DFT results

Crystal	Space group	Case	Functional	Remark	Result
Y₂Pt₃PdGe₄	P-4m2	neutral platinum monovacancy (4-fold site), simulation box of 30 atoms	r²SCAN	-	electronic density of states near the Fermi level (within about 0.4 eV) 0.461 states/eV per atom
hexagonal TaB₂	-	silver atom occupying a tantalum lattice site, 1 in every 24 substituted	PET-OMat-S (machine-learned potential)	-	energy of substitution 4.03 eV
Hg₂Zn₃Se₂STe₂	Cm	-	r²SCAN	doubtful	m_h* (harmonic average over directions) 0.150 m_e
Hf10Zn4AlGa	Cmmm	-	GGA-PBEsol	doubtful: it relaxed to a cell whose proportions differ from the given one's by over 8%	electronic density of states near the Fermi level (within about 0.4 eV) 0.782 states/eV per atom; G_H 50.96 GPa; modulus of elasticity (Hill average) 133.5 GPa; max. Γ phonon freq. (computed cell) 269.4 cm-1; excess enthalpy over a mechanical mixture of I4/mmm Hf₅Zn₂Al and I4/mmm Hf₅Zn₂Ga 0.371 meV atom⁻¹; Poisson's ratio (Voigt–Reuss–Hill average) 0.310
GaBNP	-	neutral nitrogen monovacancy in a sheet, simulation box of 32 atoms	GGA-PBEsol	-	thickness d from the bottommost to the topmost atom 3.376 Å; max. displacement of host atoms 0.310 Å
MgCd2ZnTeS3	Cm	-	LDA	doubtful: it includes the strain energy of another functional's geometry	excess enthalpy over a mechanical mixture of P-42m MgCd₂ZnTe₄ and P-42m MgCd₂ZnS₄ 35.70 meV atom⁻¹
ordered ZnS₀.₂Se₀.₈	I-4	-	GGA-PBEsol	-	effective mass of electrons 0.11 m_e
CaMgCu	Pbcm	indium atom occupying a magnesium lattice site, 1 in every 8 substituted	r²SCAN+D3(BJ)	-	energy of substitution -0.78 eV
HBiSe2O6	Cc	sheet, 1 layer	r²SCAN+D3(BJ)	doubtful	CBM depth below vacuum 1.92 eV
TiNi₃Al₄	I4/mmm	-	r²SCAN	-	lattice parameter a 3.894 Å; unit-cell parameter c 13.72 Å; density 5.298 g/cm3; average nearest-neighbor distance 2.470 Å; min. internuclear distance 2.393 Å
gahnite (ZnAl₂O₄)	-	hydrogen atom occupying an oxygen lattice site, 1 in every 16 substituted	r²SCAN	-	lattice parameter a 8.123 Å; mean dopant-site bond length (CN = 4) 1.984 Å; lattice volume change on a per-atom basis 1.589 %
MgPd₅Te	P4/mmm	neutral magnesium monovacancy, 28-atom host supercell, chemical potentials taken from the elemental phases	GGA-PBEsol	-	formation energy E_f 3.59 eV
HgZnSeTe	P3m1	(11-20) surface, 10.7 Å film	MS1	-	VBM depth below vacuum 5.16 eV
ordered PtSe₁.₈Te₀.₂	P3m1	neutral selenium monovacancy (site 7 of 9), 45-atom host supercell, chemical potentials taken from the elemental phases	OFR2	doubtful: it includes the strain energy of another functional's geometry	formation energy E_f 1.91 eV
Sr₂CrN₃	P-1	barium atom occupying a strontium lattice site (site 1 of 2), 1 in every 12 substituted	PET-OMat-S (machine-learned potential)	-	energy of substitution 0.52 eV
delta-Pd₂Al₃	-	lead atom occupying an aluminum lattice site (11-fold site), 1 in every 27 substituted	HSE	-	energy of substitution 1.59 eV
ordered Ge₀.₄Si₀.₆C	Imm2	neutral carbon-on-germanium antisite defect (next to 2 C), simulation box of 50 atoms	r²SCAN+SOC	-	electronic density of states near the Fermi level (within about 0.4 eV) 0.068 states/eV per atom
Ga₄TiO₈	P-1	sulfur atom occupying an oxygen lattice site (next to 3 Ga), 1 in every 16 substituted	r²SCAN	-	lattice parameter a 3.051 Å; b 6.548 Å; unit-cell parameter c 8.014 Å; mean dopant-site bond length (CN = 3) 2.207 Å; lattice volume change on a per-atom basis 4.074 %
Ta6Nb	C2/m	(100) surface, 15.4 Å film	GGA-PBEsol	-	E_surf 2.82 J m⁻²
ordered Hf₀.₅Zr₀.₅Ni₂	F-43m	neutral nickel monovacancy, simulation box of 24 atoms	GGA-PBEsol	-	electronic density of states near the Fermi level (within about 0.4 eV) 0.935 states/eV per atom
YScN2	C2/m	(010) surface, 14.9 Å film	HSE03	-	calculated E_g 0.84 eV
Ga₃AlPAs₃	Pmm2	silicon atom occupying an aluminum lattice site, 1 in every 4 substituted	LDA	doubtful: it includes the strain energy of another functional's geometry	energy of substitution 1.86 eV
Ga2Al4AsSb5	P3m1	neutral Ga-on-Al antisite (site 3 of 4), 36-atom cell	r²SCAN	-	mean outward NN displacement Δr around the defect 0.007 Å; max. displacement of host atoms 0.014 Å
Ag₂AsS₃	Cm	tellurium atom occupying a sulfur lattice site (next to 2 Ag and 2 As), 1 in every 15 substituted	mBEEF	doubtful: it includes the strain energy of another functional's geometry	energy of substitution -0.04 eV
Cd2Zn4SSe5	Cm	Al substituting for Zn (site 4 of 4), 1 in 12	LDA	doubtful	energy of substitution 0.67 eV
Ti₄In₃	P6₃/m	-	PET-OMat-S (machine-learned potential)	without LO-TO splitting	ω_max(Γ) 221 cm-1
CaRh₃Ge₂	P6/mmm	-	PET-OMAD-S (machine-learned potential)	-	volume 16.7 Å³ per atom
RbK₂Cl₃(010)	Immm	6.4 Å thick film	r²SCAN	-	VBM depth below vacuum 6.40 eV
ScPdGa(11-20)	P-6m2	8.7 Å thick film	r²SCAN+SOC	-	vacuum work function 4.29 eV
In₈N₃As₅	Pmm2	neutral indium-on-arsenic antisite defect (site 2 of 3), 32-atom host supercell, chemical potentials taken from the elemental phases	vdW-DF-cx	doubtful: it includes the strain energy of another functional's geometry	formation energy E_f 1.79 eV
ZrIrGa2	Cmcm	neutral Ga-on-Ir antisite, 32-atom cell, from the pure elements	HSE	doubtful: it includes the strain energy of another functional's geometry	formation energy E_f 1.06 eV
MnGeCl4	C2/m	sheet, 1 layer	r²SCAN+rVV10	-	cleavage energy 0.20 J m⁻²